When a Cl atom (bonded to Zn of the surface) of reacted AlMe2Cl (split into C2H6Al (on O) and Cl (on Zn)) on hydroxylated wurtzite ZnO(0001), with 5.6 bridging OH per nm² (coverage 0.92 per nm²) is calculated with HSE06 ΔSCF on r²SCAN+rVV10 geometries (remark: its lab check passed, but had no case like this; the slab has an unscreened polarization field; the slab's own field lowers the top's lines by roughly 0.2 eV against the substrate's; other products may be lower), the Cl 2p3/2 XPS peak position on a binding-energy scale zeroed at the adsorbate-free surface's vacuum level and calibrated with one measured line is 201.49 eV.
We ran HSE06 ΔSCF on r²SCAN+rVV10 geometries on a Cl atom (bonded to S, and to Si of the surface; one of 2 alike) of intact adsorbed SOCl2 on bare Si(100) slab with p(2×2) dimer buckling (coverage 0.85 × 10¹⁴ cm⁻²) (remark: its lab check passed, but had no case like this; at best metastable, as a reacted form is lower; a bond of the surface opens; less sure, as electrons probably drifted into a level that the hole pulls down) and found that its Cl 2p3/2 XPS peak position on a binding-energy scale zeroed at the adsorbate-free surface's vacuum level and calibrated with one measured line is 204.30 eV.
We ran PBEsol ΔSCF on r²SCAN+rVV10 geometries on a Cl atom (in Cl5Si2; bonded to Si; one of 5 alike) of reacted Si2Cl6 (split into Cl5Si2 (on Ni) and Cl (on Al and Ni)) on pristine NiAl(110) (coverage 1.08 × 10¹⁴ cm⁻²) (remark: its lab check passed, but had no case like this; other products may be lower) and found that its Cl 2p3/2 core-electron binding energy (CEBE) from E_F on a scale anchored to one measured line is 199.72 eV.
We ran r²SCAN ΔSCF on r²SCAN+rVV10 geometries on a Cl atom (in Cl2MoO; bonded to Mo) of reacted MoOCl4 (split into Cl2MoO (on Co) and 2 × Cl (on Co)) on bare Co(0001) (coverage 1.19 per nm²) (remark: its lab check passed, but had no case like this; other products may be lower) and found that its Cl 2p3/2 core-electron binding energy (CEBE) from E_F on a scale anchored to one measured line is 198.21 eV.
When a Cl atom (bonded to 3 W of the surface) of the adsorbed product of the step HfCl4 → HfCl3* + Cl* on bare W(110) (coverage 0.88 per nm²) is calculated with PBEsol ΔSCF on r²SCAN+rVV10 geometries (remark: its lab check passed, but had no case like this; the product may have lower forms), the Cl 2p3/2 core-electron binding energy (CEBE) from E_F on a scale anchored to one measured line is 199.69 eV.
When a Cl atom (bonded to V; one of 3 alike) of gaseous trichlorooxovanadium (VOCl3) (one molecule in free space) is calculated with PBEsol ΔSCF on r²SCAN+rVV10 geometries (remark: its lab check passed, but lacked some of these elements), the vacuum-referenced Cl 2p3/2 core-level binding energy calibrated against one experimental peak is 206.24 eV and the Cl 2p3/2 XPS chemical shift referenced to the Cl atom bonded to H in the free HCl molecule is -1.15 eV.
When a Cl atom (in Cl2HMoO; bonded to Mo; one of 2 alike) of reacted MoO2Cl2 (split into Cl2HMoO (with H from the slab, on Ge) and O (on Si)) on Si₀.₅Ge₀.₅(100)-(2×1) slab whose dimer atoms each carry one H (coverage 0.82 × 10¹⁴ cm⁻²) is calculated with r²SCAN ΔSCF on r²SCAN+rVV10 geometries (remark: its lab check passed, but had no case like this; one random arrangement of the alloy; other products may be lower; less sure, as electrons probably drifted into a level that the hole pulls down), the Cl 2p3/2 XPS peak position on a binding-energy scale zeroed at the adsorbate-free surface's vacuum level and calibrated with one measured line is 203.80 eV.
When a Cl atom (in Cl3Hf; bonded to Hf) of the adsorbed product of the step O-H* + HfCl4 → O-HfCl3* + HCl on hydroxylated monoclinic ZrO₂(1̄11) surface (4.5 bridging OH/nm²) (coverage 0.75 × 10¹⁴ cm⁻²) is calculated with r²SCAN ΔSCF on r²SCAN+rVV10 geometries (remark: its lab check passed, but had no case like this; the product may have lower forms), the Cl 2p3/2 XPS peak position on a binding-energy scale zeroed at the adsorbate-free surface's vacuum level and calibrated with one measured line is 203.18 eV.
We ran PBEsol ΔSCF on r²SCAN+rVV10 geometries on a Cl atom (in Cl3H2Hf2O3; bonded to Hf; accepting an H bond from O; one of 3 alike) of the adsorbed product of the step Hf-O-H* + HfCl4 → Hf-O-HfCl3* + HCl (earlier: HfCl4 binds at O-H and loses Cl as HCl, then H2O replaces the grafted group's Cl with OH, releasing HCl (three times)) on α-cristobalite SiO₂(101) slab with single (Q3) silanols at a coverage of 4.9 nm⁻² (coverage 0.61 × 10¹⁴ cm⁻²) (remark: its lab check passed, but had no case like this; the product may have lower forms) and found that its Cl 2p3/2 XPS peak position on a binding-energy scale zeroed at the adsorbate-free surface's vacuum level and calibrated with one measured line is 204.71 eV.
We ran PBEsol ΔSCF on r²SCAN+rVV10 geometries on a Cl atom (bonded to Mo, and to Ir of the surface; Cl-Mo 2.72 Å, Cl-surface Ir 2.38 Å) of intact adsorbed MoO2Cl2 on pristine iridium (111) substrate (coverage 0.98 × 10¹⁴ cm⁻²) (remark: its lab check passed, but had no case like this; partly dissociated, with a bond stretched by over 18%; at best metastable, as a reacted form is lower) and found that its Cl 2p3/2 core-electron binding energy (CEBE) from E_F on a scale anchored to one measured line is 197.78 eV.
When a Cl atom (bonded to Hf) of intact adsorbed HfCl4 on pristine surface of amorphous InGaZnO₄ (coverage 0.86 × 10¹⁴ cm⁻²) is calculated with HSE06 ΔSCF on r²SCAN+rVV10 geometries (remark: its lab check passed, but had no case like this; one small patch, and a learned potential made the glass), the Cl 2p3/2 XPS peak position on a binding-energy scale zeroed at the adsorbate-free surface's vacuum level and calibrated with one measured line is 204.31 eV.
We ran PBEsol ΔSCF on r²SCAN+rVV10 geometries on a Cl atom (in Cl3Hf; bonded to Hf; accepting an H bond from N; one of 3 alike) of the adsorbed product of the step N-H* + HfCl4 → N-HfCl3* + HCl on AlN(101̄0) slab with each top Al terminated by a single NH₂ and each top N by a single H (coverage 1.08 × 10¹⁴ cm⁻²) (remark: its lab check passed, but had no case like this; the product may have lower forms) and found that its Cl 2p3/2 XPS peak position on a binding-energy scale zeroed at the adsorbate-free surface's vacuum level and calibrated with one measured line is 202.74 eV.
When a Cl atom (bonded to 3 Mo of the surface; one of 2 alike) of the adsorbed product of the step WCl4* → WCl3* + Cl* (earlier: WCl5 dissociates at its bond to Cl) on pristine molybdenum (110) substrate (coverage 0.89 × 10¹⁴ cm⁻²) is calculated with r²SCAN ΔSCF on r²SCAN+rVV10 geometries (remark: its lab check passed, but had no case like this; the product may have lower forms), the Cl 2p3/2 core-electron binding energy (CEBE) from E_F on a scale anchored to one measured line is 199.28 eV.
When a Cl atom (in Cl4Si2; bonded to Si; one of 2 alike) of reacted Si2Cl6 (split into Cl4Si2 (on Hf and O) and 2 × Cl (on Hf)) on bare monoclinic HfO2(-111) (coverage 0.76 per nm²) is calculated with r²SCAN ΔSCF on r²SCAN+rVV10 geometries (remark: its lab check passed, but had no case like this; other products may be lower), the Cl 2p3/2 XPS peak position on a binding-energy scale zeroed at the adsorbate-free surface's vacuum level and calibrated with one measured line is 205.56 eV.
We ran r²SCAN ΔSCF on r²SCAN+rVV10 geometries on a Cl atom (bonded to Al) of intact adsorbed AlCl on pristine copper (111) substrate (coverage 1.14 × 10¹⁴ cm⁻²) (remark: its lab check passed, but had no case like this) and found that its Cl 2p3/2 core-electron binding energy (CEBE) from E_F on a scale anchored to one measured line is 199.06 eV.
We ran RPBE ΔSCF on r²SCAN+rVV10 geometries on a Cl atom (bonded to Al of the surface) of adsorbed atomic Cl on bare Al(111) (coverage 0.91 per nm²) (remark: its lab check passed, but had no case like this) and found that its Cl 2p3/2 core-electron binding energy (CEBE) from E_F on a scale anchored to one measured line is 198.16 eV.
When a Cl atom (bonded to Si of the surface) of reacted ClF3 (split into Cl (on Si) and 3 × F (on Si)) on CoSi₂(111) (bare, Si-Co-Si termination) (coverage 0.91 × 10¹⁴ cm⁻²) is calculated with PBEsol ΔSCF on r²SCAN+rVV10 geometries (remark: its lab check passed, but had no case like this; other products may be lower), the Cl 2p3/2 core-electron binding energy (CEBE) from E_F on a scale anchored to one measured line is 198.65 eV.
We ran r²SCAN ΔSCF on r²SCAN+rVV10 geometries on a Cl atom (in Cl3OW; bonded to W) of reacted WOCl4 (split into Cl3OW (on O and Ru) and Cl (on Ru)) on (2×2)-O_hcp/Ru(0001) at θ_O = 0.25 (coverage 0.99 × 10¹⁴ cm⁻²) (remark: its lab check passed, but had no case like this; other products may be lower) and found that its Cl 2p3/2 core-electron binding energy (CEBE) from E_F on a scale anchored to one measured line is 197.83 eV.
When a Cl atom (in Cl3Si; bonded to Si, and to Al of the surface) of reacted SiCl4 (split into Cl3Si (on Al and O) and Cl (on Al)) on bare, unpassivated (0001) surface of the α polymorph of Al₂O₃ (coverage 0.73 × 10¹⁴ cm⁻²) is calculated with PBEsol ΔSCF on r²SCAN+rVV10 geometries (remark: its lab check passed, but had no case like this; other products may be lower), the Cl 2p3/2 XPS peak position on a binding-energy scale zeroed at the adsorbate-free surface's vacuum level and calibrated with one measured line is 205.82 eV.
We ran RPBE ΔSCF on r²SCAN+rVV10 geometries on a Cl atom (bonded to W, and to Ru of the surface; one of 2 alike) of intact adsorbed WCl6 on pristine RuAl(110) (coverage 1.00 × 10¹⁴ cm⁻²) (remark: its lab check passed, but had no case like this; at best metastable, as a reacted form is lower) and found that its Cl 2p3/2 core-electron binding energy (CEBE) from E_F on a scale anchored to one measured line is 198.83 eV.
We ran RPBE ΔSCF on r²SCAN+rVV10 geometries on a Cl atom (bonded to Mo, and to Si of the surface; one of 2 alike) of intact adsorbed MoOCl4 on clean NiSi(010) (Pnma setting, b the shortest axis) (coverage 0.89 × 10¹⁴ cm⁻²) (remark: its lab check passed, but had no case like this; the thin slab distorts; the surface is metastable, as it has a lower form; at best metastable, as a reacted form is lower) and found that its Cl 2p3/2 core-electron binding energy (CEBE) from E_F on a scale anchored to one measured line is 199.01 eV.
When a Cl atom (bonded to Ta; accepting an H bond from N; one of 5 alike) of intact adsorbed TaCl5 on amorphous Si₃N₄ slab terminated by NH₂ (4.3 nm⁻²) and NH (4.3 nm⁻²) (coverage 0.86 × 10¹⁴ cm⁻²) is calculated with HSE06 ΔSCF on r²SCAN+rVV10 geometries (remark: its lab check passed, but had no case like this; one small patch, and a learned potential made the glass; the surface is metastable, as it has a lower form; a bond of the surface opens), the Cl 2p3/2 XPS peak position on a binding-energy scale zeroed at the adsorbate-free surface's vacuum level and calibrated with one measured line is 202.58 eV.
When a Cl atom (bonded to Al) of gaseous chlorodimethylaluminium (AlMe2Cl) (isolated molecule) is calculated with r²SCAN ΔSCF on r²SCAN+rVV10 geometries (remark: its lab check passed, but lacked some of these elements), the vacuum-referenced Cl 2p3/2 core-level binding energy calibrated against one experimental peak is 205.35 eV, the Cl 2p3/2 XPS chemical shift referenced to the Cl atom bonded to H in the free HCl molecule is -2.04 eV, the initial-state component of the Cl 2p3/2 binding energy shift with respect to Cl bound to H in gaseous HCl is -1.02 eV and the screening contribution to the Cl 2p3/2 binding energy shift with respect to Cl bound to H in gaseous HCl is -1.02 eV.